Simulation summary

formula; space group; method; result
orthorhombic Ta2W3Mo; Cmmm, orthorhombic; r2SCAN meta-GGA; "avg. Bader vol. (Ta) 14.5 Å3; avg. Bader vol. (W) 18.1 Å3; avg. Bader vol. (Mo) 15.4 Å3"
monoclinic W2PdPt8; C2/m, monoclinic; r2SCAN meta-GGA; "avg. Bader vol. (W) 12.5 Å3; avg. Bader vol. (Pd) 14.2 Å3; avg. Bader vol. (Pt) 16.1 Å3"